Computed values

O6PoTi2 (space group C2)
functional: HSE06
remark: without LO-TO splitting
highest zone-center phonon frequency: 754 cm-1

C2KN7Na4 (space group C2/m)
functional: r²SCAN
remark: without LO-TO splitting
highest zone-center phonon frequency: 2164 cm-1